Computed values

Within HSE06, the Ba-Zr pair (BaHf–ZrHf) in baddeleyite-type HfO2 (charge -1, spin 1/2, about C1 symmetry, nucleus: Ba with 8 O at 2.38 to 3.28 Å, part of the defect, 4.43 Å from the atom with the most spin) (remark: this charge is never the stable one) is found to have an e²qQ/h of ¹³⁷Ba of -118 MHz, an asymmetry parameter η of 0.73, a local spin population from Voronoi analysis of 0.023 electrons, an integrated s spin density inside the atomic PAW sphere of 0.002 electrons, a net p-electron spin within the atom's projector augmented-wave sphere of 0.016 electrons and a d-orbital spin population in the atom's PAW sphere of 0.008 electrons.